Simulation summary

crystal; case; method; remark; result
a-In-Zn-O (cation ratio In:Zn = 5:1); "O atom (bonded to 4 In; 3.12 Å from the defect) at interstitial H (charge -1; as a hydroxyl; nearest metals Zn at 2.4 Å, In at 2.6 Å, In at 2.9 Å, In at 3.0 Å and In at 3.0 Å)"; HSE06 on r2SCAN geometries; "such values missed their lab check; a learned potential made the glass; the structure isn't a minimum in HSE06; it may ionize in a larger cell; metals trap two of the electrons, and in HSE06 such forms are almost never as stable as charge +1; includes a lasting rearrangement of the glass"; C_Q(¹⁷O) -2.08 MHz
amorphous-phase Ga2O3; "O atom (bonded to 3 Ga; 3.17 Å from the defect) at an O vacancy (charge 0; the missing O was bonded to 3 Ga; nearest metals Ga at 1.4 Å, Ga at 1.7 Å, Ga at 2.5 Å, Ga at 3.3 Å and Ga at 3.4 Å)"; r2SCAN; "such values missed their lab check; a learned potential made the glass"; "C_Q(¹⁷O) 5.62 MHz; EFG tensor asymmetry 0.51"
amorphous In-Ga oxide (In:Ga = 1:5); O atom (bonded to 3 Ga at 1.84 to 1.95 Å), defect-free, quenched sample 6; LAK on r2SCAN geometries; "such values missed their lab check; a learned potential made the glass"; C_Q(¹⁷O) 5.12 MHz
a-InGaZnO (In:Ga:Zn = 3:1:2); "O atom (bonded to 3 In and 1 Zn; 3.17 Å from the defect) at an O vacancy with one H 4.4 Å away (charge -1; as H on metal; the missing O was bonded to 3 In; the metals nearest to the vacant site are In at 1.5 Å, In at 2.2 Å, Ga at 2.5 Å, In at 2.7 Å and In at 3.5 Å)"; r2SCAN; "such values missed their lab check; a learned potential made the glass; it may ionize in a larger cell; metals trap two of the electrons, and in HSE06 such forms are almost never as stable as charge +1; includes a lasting rearrangement of the glass"; "C_Q(¹⁷O) -1.83 MHz; EFG tensor asymmetry 0.48"
a-In-Zn-O (cation ratio In:Zn = 1:3); "O atom (bonded to 1 In and 3 Zn; 3.84 Å from the defect) at interstitial H (charge +1; as a hydroxyl; nearest metals Zn at 2.4 Å, Zn at 2.4 Å, Zn at 2.6 Å, In at 2.6 Å and In at 2.9 Å)"; HSE06 on r2SCAN geometries; "such values missed their lab check; a learned potential made the glass"; C_Q(¹⁷O) 1.39 MHz
amorphous In-Zn oxide (In:Zn = 1:1); O atom (bonded to 3 In and 1 Zn at 1.94 to 2.24 Å), defect-free, quenched sample 6; r2SCAN with semicore states; "such values missed their lab check; a learned potential made the glass"; C_Q(¹⁷O) 2.58 MHz
a-In-Ga-O (cation ratio In:Ga = 1:1); "O atom (bonded to 3 In and 1 Ga; 3.61 Å from the defect) at an O vacancy holding one H (charge +1; as H on metal; the missing O was bonded to 2 In and 2 Ga; nearest metals Ga at 1.6 Å, In at 2.2 Å, In at 2.3 Å, Ga at 2.6 Å and Ga at 3.6 Å)"; HSE06 on r2SCAN geometries; "such values missed their lab check; a learned potential made the glass"; C_Q(¹⁷O) -4.12 MHz
amorphous In-Ga-Zn oxide (In:Ga:Zn = 5:1:6); O atom (bonded to 2 In and 4 Zn at 2.13 to 2.35 Å), defect-free, quenched sample 7; LAK on r2SCAN geometries; "such values missed their lab check; a learned potential made the glass"; C_Q(¹⁷O) 2.02 MHz
amorphous In-Ga oxide (In:Ga = 1:2); "O atom (bonded to 3 In and 1 Ga; 3.68 Å from the defect) at an O vacancy holding two H (charge +2; as one H on metal and a hydroxyl; the missing O was bonded to 3 Ga; nearest metals Ga at 1.8 Å, Ga at 2.3 Å, Ga at 2.7 Å, Ga at 3.0 Å and Ga at 3.0 Å)"; HSE06 on r2SCAN geometries; "such values missed their lab check; a learned potential made the glass"; C_Q(¹⁷O) 1.97 MHz
a-Ga-Zn-O (cation ratio Ga:Zn = 1:2); "O atom (of a hydroxyl; neighbours Zn at 2.01 Å (which has 4 O), Zn at 2.04 Å (4 O), Zn at 2.05 Å (4 O); H at 0.969 Å; 0.97 Å from the defect) at interstitial H (charge +1; as a hydroxyl; nearest metals Zn at 2.4 Å, Zn at 2.5 Å, Zn at 2.6 Å, Zn at 3.2 Å and Zn at 3.2 Å)"; HSE06 on r2SCAN geometries; "such values missed their lab check; a learned potential made the glass"; "C_Q(¹⁷O) -6.28 MHz; EFG tensor asymmetry 0.47"
a-In-Zn-O (cation ratio In:Zn = 1:2); "O atom (bonded to 3 In and 1 Zn; 3.05 Å from the defect) at an O vacancy holding two H (charge 0; as two H on metals; the missing O was bonded to 2 In and 2 Zn; nearest metals In at 2.1 Å, Zn at 2.2 Å, Zn at 2.4 Å, In at 2.8 Å and Zn at 3.0 Å)"; HSE06 on r2SCAN geometries; "such values missed their lab check; a learned potential made the glass; includes a lasting rearrangement of the glass"; C_Q(¹⁷O) -2.87 MHz
amorphous Ga-Zn oxide (Ga:Zn = 1:1); "O atom (bonded to 2 Ga and 1 Zn; 3.00 Å from the defect) at an O vacancy (charge 0; the missing O was bonded to 2 Ga and 1 Zn; nearest metals Ga at 1.6 Å, Zn at 1.7 Å, Ga at 2.8 Å, Zn at 3.0 Å and Ga at 3.2 Å)"; r2SCAN; "such values missed their lab check; a learned potential made the glass"; "C_Q(¹⁷O) 5.09 MHz; EFG tensor asymmetry 0.21"
a-InGaZnO (In:Ga:Zn = 4:2:3); "O atom (bonded to 3 In and 1 Zn; 3.06 Å from the defect) at an O vacancy with one H 2.2 Å away (charge -1; as H on metal; the missing O was bonded to 2 In and 2 Ga; the metals nearest to the vacant site are In at 1.5 Å, Zn at 1.7 Å, In at 2.3 Å, Ga at 2.8 Å and Ga at 3.7 Å)"; LAK on r2SCAN geometries; "such values missed their lab check; a learned potential made the glass; metals trap two of the electrons, and in HSE06 such forms are almost never as stable as charge +1"; C_Q(¹⁷O) 1.86 MHz
a-InGaZnO (In:Ga:Zn = 2:1:2); "O atom (bonded to 2 In and 1 Ga; 3.59 Å from the defect) at interstitial H (charge -1; as a hydroxyl; nearest metals Ga at 2.3 Å, Ga at 2.5 Å, Ga at 2.6 Å, Zn at 2.6 Å and In at 2.6 Å)"; LAK on r2SCAN geometries; "such values missed their lab check; a learned potential made the glass; metals trap two of the electrons, and in HSE06 such forms are almost never as stable as charge +1; includes a lasting rearrangement of the glass"; C_Q(¹⁷O) 5.68 MHz
amorphous In-Ga oxide (In:Ga = 3:1); "O atom (bonded to 2 In and 1 Ga; 3.63 Å from the defect) at an O vacancy (charge +2; the missing O was bonded to 3 In and 1 Ga; nearest metals Ga at 2.0 Å, In at 2.3 Å, In at 2.7 Å, In at 2.8 Å and In at 3.1 Å)"; LAK on r2SCAN geometries; "such values missed their lab check; a learned potential made the glass"; C_Q(¹⁷O) 4.85 MHz
amorphous-phase InGaZnO4; "O atom (bonded to 1 In, 2 Ga and 1 Zn; to 1 In, 1 Ga and 2 Zn without the defect; 3.99 Å from the defect) at an O vacancy (charge +2; the missing O was bonded to 1 In and 2 Zn; nearest metals Zn at 2.0 Å, In at 2.2 Å, Zn at 2.4 Å, Ga at 2.7 Å and Ga at 2.7 Å)"; LAK on r2SCAN geometries; "such values missed their lab check; a learned potential made the glass"; C_Q(¹⁷O) 1.99 MHz